Calculated properties

Formula; Case; Theory; Remark; Formation energy (charge 0) [eV]; Formation energy (charge -2) [eV]
oxygen interstitial defect in a-In-Zn-O, In/Zn = 1/3; at a site where it rests at charge 0 as a peroxide ion, with O bonded to Zn at 2.12 Å, In at 2.16 Å, and O bonded to Zn at 1.99 Å, Zn at 2.04 Å, Zn at 2.13 Å, Fermi level at the conduction band minimum, against ½O2; HISS; "a learned potential made the glass; not checked against measurements, and a related check on crystals missed; one site in one model"; 0.62; -1.41